Calculated properties

reaction MoCp(CO)2(NO)* → MoCp(CO)(NO)* + CO* on Mo(110) precovered with 1.7 (Cp) per nm², 1.75 nm² cell / optB88-vdW//rev-vdW-DF2 (remark: the same calculation in rev-vdW-DF2 missed its lab check on clean surfaces' barriers; the clean surface's value is doubtful) / change in transition-state energy from the clean surface, with both energies relative to the gas: -0.26 eV
the reaction HF* → F* + H* on Ru(0001) precovered with 9.8 O per nm², 1.02 nm² cell / optB88-vdW//rev-vdW-DF2 (remark: the same calculation in rev-vdW-DF2 missed its lab check on clean surfaces' barriers; it binds differently on the clean surface) / change in transition-state energy from the clean surface, with both energies relative to the gas: 0.36 eV